Computed values

the tin molybdenum selenide SnMo3Se8 (R-3, no. 148) was studied in HSE06 hybrid DFT, where its energy of formation equals -0.29 eV per atom. Ba4SbP (P4/mmm) was studied in HSE06 hybrid DFT, where its volume equals 41.7 Å³ per atom. NaCaP (F-43m) was studied in PET-OMat-S+D3(BJ) (machine-learned potential), where its energy of formation equals -0.85 eV per atom. Within r2SCAN meta-GGA, Li6YLuP4 (C2/m) (remark: without LO-TO splitting) is found to have a top optical phonon of 498 cm⁻¹. Within AM05, ordered ZnS0.5Te0.5 (R3m, no. 160) (remark: doubtful: it includes the strain energy of another functional's geometry) is found to have an energy of formation of -0.51 eV per atom. Within Tersoff (force field), SiGe (R-3m) is found to have a lowest optical phonon at the zone centre (negative if imaginary) of 84.60 cm⁻¹. Within rVV10, Hf2Ti2SSe7 (P3m1, no. 156) ((0001) plane strained biaxially by -1%) (remark: without LO-TO splitting) is found to have a top optical phonon of 309 cm⁻¹. Within DFT (PBEsol), W4TiC5 (P-6m2) is found to have a spin polarisation near the Fermi level of 16.81 %, a shear modulus (Hill average) of 215.3 GPa, a Young's modulus (Hill average) of 539.2 GPa, an elastic constant C11 of 644.0 GPa, an elastic constant C12 of 228.0 GPa and an elastic constant C13 of 165.0 GPa. CdZn4Se2Te3 (R3m, no. 160) (+2% [1-100] uniaxial strain) was studied in HSE06 hybrid DFT, where its lowest optical phonon at the zone centre (negative if imaginary) equals 27.25 cm⁻¹. Within WC, the bismuth gold fluoride BiAuF6 (Fm-3m, no. 225) (remark: doubtful: it includes the strain energy of another functional's geometry) is found to have an energy of formation of -1.56 eV per atom. the Y-Pt-Ni compound Y3PtNi2 (P4/mmm, no. 123) was studied in optB88-vdW, where its density of states within about 0.2 eV of the Fermi level equals 0.653 states/eV per atom. the Mo-Pt-Pd compound Mo2PtPd3 (Pmm2, no. 25) was studied in DFT (PBEsol), where its energy of formation equals -0.22 eV per atom. Within DFT (PBEsol), InAl5As3P3 (P3m1, no. 156) ((0001) plane strained biaxially by -1%) is found to have a volume of 22.1 Å³ per atom. Within r2SCAN+rVV10, Mg3ZnS3Te (R3m, no. 160) is found to have a mean electron mass of 0.29 electron masses. Within SCAN, the calcium lutetium gallium silicide CaLuGaSi (Amm2, no. 38) is found to have a density of states within about 0.2 eV of the Fermi level of 0.630 states/eV per atom. the silver rubidium gallium fluoride AgRb2GaF6 (P-3m1, no. 164) was studied in DFT (PBEsol), where its bulk modulus equals 17 GPa. Within DFT-LDA, the yttrium osmium germanide YOsGe3 (I4mm, no. 107) is found to have a density of states within about 0.2 eV of the Fermi level of 0.337 states/eV per atom. the strontium copper silicide SrCuSi3 (I4mm, no. 107) was studied in DFT (PBEsol), where its energy of formation equals -0.35 eV per atom. the Fe-Al-Pb compound Fe3Al2Pb (P-6m2, no. 187) was studied in r2SCAN+rVV10, where its net moment equals 1.00 μB per atom. MgYGaO4 (Imma) was studied in r2SCAN meta-GGA, where its energy of formation equals -2.85 eV per atom. Within PET-MAD-S 1.6 (machine-learned potential), the molybdenum nitride Mo3N (R-3c, no. 167) is found to have an energy of formation of -0.24 eV per atom. the Hf-Sc-Zn-Ga compound HfScZnGa (I-4m2, no. 119) (at the lattice parameters of HfTiZnGa) was studied in HSE06 hybrid DFT, where its theoretical band gap equals 0.00 eV. Cu2TeBr6 (R-3) (+2.4% uniaxial strain along [1-100], other dimensions held) was studied in r2SCAN+D3(BJ) (remark: without LO-TO splitting), where its top optical phonon equals 205 cm⁻¹. Within r2SCAN meta-GGA, ordered Sc0.5Al0.5N (P-4m2, no. 115) is found to have a lowest optical phonon at the zone centre (negative if imaginary) of 279.7 cm⁻¹, a mean lattice thermal conductivity at 300 K of 92.55 W/(m K), a lattice thermal conductivity across the c axis at 300 K of 105.8 W/(m K), a lattice thermal conductivity along the c axis at 300 K of 66.14 W/(m K) and a mean lattice thermal conductivity at 300 K with a single isotope of each element of 92.62 W/(m K).